| formula | symmetry | functional | result |
|---|---|---|---|
| ordered LiLuPdSn₀.₅Si₀.₅ | R3m | PBEsol | elastic constant C13 52.45 GPa; elastic constant C33 207.0 GPa; elastic constant C44 40.91 GPa; Poisson's ratio (Hill average) 0.290; longitudinal speed of sound in a polycrystal 4.337 km/s; transverse speed of sound in a polycrystal 2.358 km/s |
| Fe-Ir-Mg compound FeIr₄Mg₃ | P4/mmm | HSE06 | elastic constant C13 129.6 GPa; elastic constant C33 266.6 GPa; elastic constant C44 116.8 GPa; largest spin moment on one atom 3.703 μB; Poisson's ratio (Hill average) 0.274; longitudinal speed of sound in a polycrystal 4.853 km/s |